DFT results

We ran BEEF-vdW on CaLuMg₆ (P6̄m2) and found that its calculated energy gap is 0.00 eV.
When Cu₄GaPd (F4̄3m) is calculated with r²SCAN, the mean density of states in a window of roughly ±0.2 eV centred on E_F is 0.320 states/eV per atom.
When Br₃I (P1̄) (under 4 GPa pressure) is calculated with rev-vdW-DF2, the average volume per atom is 28.6 Å3/atom.
When SeTeTlY (P6̄m2) is calculated with PBEsol, the direction-averaged hole mass m_h (harmonic mean) is 0.220 m0, the arithmetic mean of the Voigt and Reuss shear moduli is 22.17 GPa, the Hill-averaged Young's modulus is 56.15 GPa, the c11 is 64.71 GPa and the c12 is 24.41 GPa.
When S₃Se₃Sn₂Ta (P3m1) is calculated with r2SCAN+D3(BJ), the mean density of states in a window of roughly ±0.2 eV centred on E_F is 0.257 states/eV per atom.
When CaCo2Sn2 (I4/mmm) is calculated with MS0, the mean density of states in a window of roughly ±0.2 eV centred on E_F is 0.354 states/eV per atom.
We ran PET-OMat-S (machine-learned potential) on PdCu4Ni2 (P-1) and found that its min. optical phonon freq. at Γ (imag. as negative) is 132.8 cm-1.
We ran PBEsol on KHSe (P21/m) (remark: doubtful) and found that its mean NN distance is 1.961 angstrom, its lattice parameter a is 4.177 angstrom, its lattice constant b is 5.328 angstrom and its lattice parameter β (conventional cell) is 99.03 degrees.